Computed values

| Compound | Functional | Remark | E_ads (vs. isolated atom, negative = bound) [eV] |
|---|---|---|---|
| single Mo adatom on Co(0001) with Si in a quarter of its top layer | r2SCAN+rVV10 | this method missed its lab check on metal adatoms; the added element's arrangement is assumed | -2.741 |
| individual Rh adatom on Rh(111) with a 25% monolayer coverage of O | r2SCAN+rVV10 | this method missed its lab check on metal adatoms; the slab's magnetism may be an artefact; the added element's arrangement is assumed | -4.083 |
| single carbon atom on the (100) face of tungsten | GGA-PBEsol | not checked against measurements | -9.766 |
| single tungsten atom on the (111) face of platinum | GGA-PBEsol | the same calculation in r2SCAN+rVV10 missed its lab check on metal adatoms | -7.061 |